DFT results

Task: estimate the r²SCAN+rVV10 result for polar orthorhombic (Pca21) Hf0.5Zr0.5O2 with Ca on 3.12% of the cation sites and compensating vacancies on 1.56% of the O sites (-3% biaxially strained (001) film, disorder represented by a single Zr16Hf15CaO63 SQS, concerted polarization flip, polar and spacer layers exchanging roles) (remark: not checked against measurements).
Answer: polarization reversal barrier 62.9 meV per formula unit, E_reversed − E_initial (dopants fixed in place) 26.5 meV per formula unit and c-axis spontaneous polarization, half the polarization change on switching 58.2 μC cm⁻²

Q: What does r²SCAN+rVV10 give for Mg-Ta co-doped wurtzite AlN with 16.7% Mg and 8.33% Ta on the cation sites (biaxially strained (0%) (0001) film, single Al36Mg8Ta4N48 SQS, coherent polarization reversal through the layered hexagonal phase) (remark: not checked against measurements)?
A: The polarization reversal barrier is 317.0 meV per formula unit, the E_reversed − E_initial (dopants fixed in place) is 6.6 meV per formula unit and the c-axis spontaneous polarization, half the polarization change on switching is 127.3 μC cm⁻².

Q: What does r²SCAN+rVV10 give for polar orthorhombic (Pca21) ZrO2 with Nb on 3.12% of the cation sites and N on 1.56% of the anion sites (stress-free, one quasi-random Zr31NbO63N cell, uniform polarization reversal with the polar and spacer layers swapping roles) (remark: not checked against measurements; the band's highest image may be no saddle; another path to the same state is lower)?
A: The polarization reversal barrier is 102.3 meV per formula unit.

Task: estimate the DFT-r2SCAN result for w-AlN:B with B at 8.33% of cation sites (zero pressure, single Al44B4N48 SQS realization, uniform (no nucleation or domain walls) switching through the layered hexagonal structure) (remark: not checked against measurements).
Answer: polarization reversal barrier 278.1 meV per formula unit and E_reversed − E_initial (dopants fixed in place) 0.0 meV per formula unit

Task: estimate the DFT (LDA) result for w-Al0.67Sc0.33N:In with In at 8.33% of cation sites (zero pressure, single Al28Sc16In4N48 SQS realization, uniform (no nucleation or domain walls) switching through the layered hexagonal structure) (remark: not checked against measurements).
Answer: polarization reversal barrier 68.9 meV per formula unit, E_reversed − E_initial (dopants fixed in place) 4.2 meV per formula unit and c-axis spontaneous polarization, half the polarization change on switching 110.1 μC cm⁻²

Task: estimate the r²SCAN+rVV10 result for w-AlN:Dy with Dy at 8.33% of cation sites (zero pressure, single Al44Dy4N48 SQS realization, uniform (no nucleation or domain walls) switching through the layered hexagonal structure) (remark: not checked against measurements).
Answer: polarization reversal barrier 223.3 meV per formula unit, E_reversed − E_initial (dopants fixed in place) 0.6 meV per formula unit and c-axis spontaneous polarization, half the polarization change on switching 127.4 μC cm⁻²

Task: estimate the r²SCAN+rVV10 result for w-AlN:Lu with Lu at 25% of cation sites (stress-free, one Al36Lu12N48 SQS, most favourable unconstrained ferroelectric reversal path identified in a cell of 48 f.u.) (remark: not checked against measurements).
Answer: polarization reversal barrier 72.3 meV per formula unit

Task: estimate the DFT (LDA) result for Pca21-phase Hf0.5Zr0.5O2 with Nb on 12.5% and vacancies on 3.12% of the cation sites, the vacancies compensating the dopant charge (cell relaxed to zero stress, single Zr14Hf13Nb4O64 SQS, all units switched together via the tetragonal structure) (remark: not checked against measurements; the tetragonal structure is no minimum here, so the path may pass by others).
Answer: polarization reversal barrier 58.8 meV per formula unit, E_reversed − E_initial (dopants fixed in place) 5.6 meV per formula unit and c-axis spontaneous polarization, half the polarization change on switching 58.7 μC cm⁻²

Task: estimate the DFT-r2SCAN result for polar orthorhombic (Pca21) ZrO2 with Sr on 3.12% of the cation sites and compensating vacancies on 1.56% of the O sites ((001) film biaxially strained by +2%, one Zr31SrO63 SQS, P reversal in 32 f.u., lowest path found, path unconstrained) (remark: not checked against measurements; the path passes a structure below both polar states; its saddle is one of uniform reversal).
Answer: polarization reversal barrier 14.0 meV per formula unit

Task: estimate the DFT-r2SCAN result for o-HfO2 (Pca2₁, polar) ((111) film, -3% biaxial strain, lowest-barrier unconstrained switching path found, 32 f.u.) (remark: not checked against measurements; the path passes a structure below both polar states).
Answer: polarization reversal barrier 22.5 meV per formula unit

Q: What does r²SCAN+rVV10 give for polar orthorhombic (Pca21) HfO2 with Ca on 3.12% of the cation sites and compensating vacancies on 1.56% of the O sites (-1% biaxially strained (111) film, disorder represented by a single Hf31CaO63 SQS, concerted polarization flip, polar and spacer layers exchanging roles) (remark: not checked against measurements; the band's highest image may be no saddle)?
A: The polarization reversal barrier is 74.1 meV per formula unit.

Q: What does HSE06 on r²SCAN+rVV10 geometries give for w-Al0.67Sc0.33N:Y with Y at 16.7% of cation sites (zero pressure, single Al24Sc16Y8N48 SQS realization, uniform (no nucleation or domain walls) switching through the layered hexagonal structure) (remark: not checked against measurements)?
A: The polarization reversal barrier is 85.6 meV per formula unit.

Q: What does HSE06 on r²SCAN+rVV10 geometries give for w-ZnO:Mg with Mg at 66.7% of cation sites ((0001) film biaxially strained by -2%, one Mg32Zn16O48 SQS, P reversal in 48 f.u., lowest path found, path unconstrained) (remark: not checked against measurements)?
A: The polarization reversal barrier is 60.2 meV per formula unit.

Task: estimate the HSE06 on r²SCAN+rVV10 geometries result for polar o-HfO2 with 6.25% of the cations replaced by Si ((111) film biaxially strained by 0%, one Hf30Si2O64 SQS, P reversal in 32 f.u., lowest path found, path unconstrained) (remark: not checked against measurements).
Answer: polarization reversal barrier 15.7 meV per formula unit

Task: estimate the r²SCAN+rVV10 result for polar orthorhombic (Pca21) Hf0.5Zr0.5O2 with Mg on 3.12% of the cation sites and compensating vacancies on 1.56% of the O sites (-1% biaxially strained (001) film, disorder represented by a single Zr16Hf15MgO63 SQS, concerted polarization flip, polar and spacer layers exchanging roles) (remark: not checked against measurements).
Answer: polarization reversal barrier 59.3 meV per formula unit, E_reversed − E_initial (dopants fixed in place) 21.2 meV per formula unit and c-axis spontaneous polarization, half the polarization change on switching 53.5 μC cm⁻²

Q: What does DFT (LDA) give for polar o-phase Hf0.5Zr0.5O2 (Pca2_1) doped with Ca on 3.12% of cation sites, with 1.56% of the O sites vacant for charge compensation and a further 1.56% vacant uncompensated (stress-free, one Zr16Hf15CaO62 SQS, most favourable unconstrained ferroelectric reversal path identified in a cell of 32 f.u.) (remark: not checked against measurements; the saddle is unconfirmed; a path that begins at a vacancy wasn't tried)?
A: The polarization reversal barrier is 38.9 meV per formula unit.